Calculated properties

Si2Cl6/amorphous SiO2 adsorption system, dried surface with strained, exposed silicon and 1.4 free OH per nm², coverage 0.69 per nm², reacted: split into Si2Cl5 (on O) and Cl (on Si), 1 Si-Cl bond opened by rev-vdW-DF2//r²SCAN+rVV10 (remark: the same calculation in r2SCAN+rVV10 missed its lab check; one small patch, and a learned potential made the glass; the surface is metastable, as it has a lower form; other products may be lower) -> energy change on reactive adsorption of the gas-phase molecule (negative if exothermic) -2.87 eV
non-crystalline InGaZnO4 formed by cooling at 3 kelvin per picosecond, Zn atom (bonded to 5 O; 3.01 Å from the defect) at interstitial H (charge -1; as H on metal; nearest metals Zn at 1.8 Å, In at 2.0 Å, In at 2.4 Å, Ga at 2.7 Å and Ga at 2.7 Å) by LAK on r²SCAN geometries (remark: such values missed their lab check; a learned potential made the glass; usually not the lowest form at this charge) -> ⁶⁷Zn quadrupole coupling constant (C_Q) -13.9 MHz
monoclinic HfO2 (P21/c), Ba-for-Hf substitution complexed with a C-for-O substitution, charge +2, at a 3-fold site of O, C1 symmetry, atom: the defect's C, with 2 O and 2 Hf as neighbours by r²SCAN (remark: the structure may be metastable in r2SCAN) -> largest principal self-force constant with all other atoms frozen 52.6 eV/Å², on-site IFC (intermediate axis, other atoms fixed) 43.5 eV/Å², self-force constant along the softest principal axis with the rest of the lattice frozen 13.0 eV/Å²
bare Ru(0001) surface, tetrakis(dimethylamido)hafnium adsorbed on a full inhibitor layer of hexamethyldisilazane (bound by SiMe3(NHSiMe3) → Si2C6H18N* + ½ H2; 1.9 per nm²), 1.57 nm² supercell by transition-state theory on r²SCAN+rVV10 (remark: not checked against measurements; with estimated vibrations) -> log10 of the rate coefficient for molecular desorption in s⁻¹ at 150 °C 12.0